First-principles data

1. barium cobalt oxide (BaCoO2) [P3121, no. 152], (01-12) facet: the study of adsorption in HSE06+D4 (starting from r²SCAN's structures) adsorption energy of hydrogen from HSE06 with the D4 dispersion correction -0.23 eV
2. ZnBe2Te3 [Cc]: r²SCAN+rVV10 magnetic moment per atom 0.0 μB/atom